Computed values

According to PBEsol+DMFT, Pd4Ag3 in I4/mmm, tetragonal has a largest long-lived d-shell local moment in the paramagnetic state of 0.054 μ_B, a largest instantaneous d-shell moment m_inst of 0.637 μ_B and a quasiparticle mass renormalization of 1.099.

According to PBEsol+DMFT, B2 RuGa in Pm-3m, cubic has a largest long-lived d-shell local moment in the paramagnetic state of 0.156 μ_B, a largest instantaneous d-shell moment m_inst of 1.468 μ_B and a quasiparticle mass renormalization of 1.231.

At the PBEsol+DMFT level, CoTaO3 in R-3, rhombohedral (lattice parameters set to CoVO3 values) shows a largest long-lived d-shell local moment in the paramagnetic state of 1.846 μ_B and a largest instantaneous d-shell moment m_inst of 1.927 μ_B.

At the PBEsol+DMFT level, Sr2K2NiO2S2 in I4/mmm, tetragonal (lattice parameters set to Sr2K2NiO2Se2 values) shows a largest long-lived d-shell local moment in the paramagnetic state of 1.887 μ_B and a largest instantaneous d-shell moment m_inst of 1.919 μ_B.

At the PBEsol+DMFT level, NbTeS4 in C2/m, monoclinic shows a largest long-lived d-shell local moment in the paramagnetic state of 0.447 μ_B, a largest instantaneous d-shell moment m_inst of 1.726 μ_B and a quasiparticle mass renormalization of 1.347.

According to PBEsol+DMFT, VPtGa in F-43m, cubic has a largest long-lived d-shell local moment in the paramagnetic state of 0.028 μ_B and a largest instantaneous d-shell moment m_inst of 1.937 μ_B.

According to PBEsol+DMFT, La2Pd2PBiO2 in P4mm has a largest long-lived d-shell local moment in the paramagnetic state of 0.029 μ_B, a largest instantaneous d-shell moment m_inst of 0.760 μ_B and a quasiparticle mass renormalization of 1.018.

According to PBEsol+DMFT, MnP-type rhodium monoarsenide has a largest long-lived d-shell local moment in the paramagnetic state of 0.064 μ_B, a largest instantaneous d-shell moment m_inst of 1.192 μ_B and a quasiparticle mass renormalization of 1.088.

At the PBEsol+DMFT level, HfZrCo2Zn in Imm2, orthorhombic (+0.75% [010] uniaxial strain) shows a largest long-lived d-shell local moment in the paramagnetic state of 0.140 μ_B, a largest instantaneous d-shell moment m_inst of 1.420 μ_B and a quasiparticle mass renormalization of 1.188.

At the PBEsol+DMFT level, WTi3N4 in Pmm2, orthorhombic shows a largest long-lived d-shell local moment in the paramagnetic state of 0.243 μ_B, a largest instantaneous d-shell moment m_inst of 1.449 μ_B and a quasiparticle mass renormalization of 1.239.

According to PBEsol+DMFT, MnCo3Ga4 in P4/mmm, tetragonal has a largest long-lived d-shell local moment in the paramagnetic state of 2.747 μ_B and a largest instantaneous d-shell moment m_inst of 3.117 μ_B.

At the PBEsol+DMFT level, Hf2PdN in P63/mmc, hexagonal shows a largest long-lived d-shell local moment in the paramagnetic state of 0.026 μ_B, a largest instantaneous d-shell moment m_inst of 0.801 μ_B and a quasiparticle mass renormalization of 1.008.

At the PBEsol+DMFT level, Zr2PdAg3In2 in P-4m2 shows a largest long-lived d-shell local moment in the paramagnetic state of 0.000 μ_B, a largest instantaneous d-shell moment m_inst of 0.743 μ_B and a quasiparticle mass renormalization of 1.003.

At the PBEsol+DMFT level, Sm3CoSn in Pm-3m shows a largest long-lived d-shell local moment in the paramagnetic state of 0.067 μ_B, a largest instantaneous d-shell moment m_inst of 1.352 μ_B and a quasiparticle mass renormalization of 1.032.

According to PBEsol+DMFT, Mo2BGe in P63/mmc, hexagonal has a largest long-lived d-shell local moment in the paramagnetic state of 0.000 μ_B, a largest instantaneous d-shell moment m_inst of 1.720 μ_B and a quasiparticle mass renormalization of 1.087.

At the PBEsol+DMFT level, TaRhNi2 in I-4m2, tetragonal shows a largest long-lived d-shell local moment in the paramagnetic state of 0.110 μ_B, a largest instantaneous d-shell moment m_inst of 1.218 μ_B and a quasiparticle mass renormalization of 1.310.

According to PBEsol+DMFT, TaVGe in P4/nmm, tetragonal has a largest long-lived d-shell local moment in the paramagnetic state of 0.131 μ_B, a largest instantaneous d-shell moment m_inst of 1.805 μ_B and a quasiparticle mass renormalization of 1.125.

At the PBEsol+DMFT level, Ru5Cu3 in P-6m2, hexagonal shows a largest long-lived d-shell local moment in the paramagnetic state of 0.115 μ_B, a largest instantaneous d-shell moment m_inst of 1.577 μ_B and a quasiparticle mass renormalization of 1.153.

According to PBEsol+DMFT, HfZr2TiO8 in Pm, monoclinic has a largest long-lived d-shell local moment in the paramagnetic state of 0.018 μ_B and a largest instantaneous d-shell moment m_inst of 1.178 μ_B.

At the PBEsol+DMFT level, MnPd2Pb in Fm-3m, cubic (lattice parameters set to MnPd2Sn values) shows a largest long-lived d-shell local moment in the paramagnetic state of 3.945 μ_B and a largest instantaneous d-shell moment m_inst of 4.024 μ_B.

According to PBEsol+DMFT, C15 TiCo2 in Fd-3m, cubic (+1% (110) biaxial strain) has a largest long-lived d-shell local moment in the paramagnetic state of 0.251 μ_B, a largest instantaneous d-shell moment m_inst of 1.635 μ_B and a quasiparticle mass renormalization of 1.422.

At the PBEsol+DMFT level, ScRhPtSn in I-4m2, tetragonal shows a largest long-lived d-shell local moment in the paramagnetic state of 0.069 μ_B, a largest instantaneous d-shell moment m_inst of 1.161 μ_B and a quasiparticle mass renormalization of 1.054.

At the PBEsol+DMFT level, V3S3SeTe2 in Cm, monoclinic (lattice parameters set to Mo3S3SeTe2 values) shows a largest long-lived d-shell local moment in the paramagnetic state of 0.568 μ_B, a largest instantaneous d-shell moment m_inst of 1.892 μ_B and a quasiparticle mass renormalization of 1.542.

According to PBEsol+DMFT, ReCoGe in P63/mmc, hexagonal has a largest long-lived d-shell local moment in the paramagnetic state of 0.260 μ_B, a largest instantaneous d-shell moment m_inst of 1.417 μ_B and a quasiparticle mass renormalization of 1.265.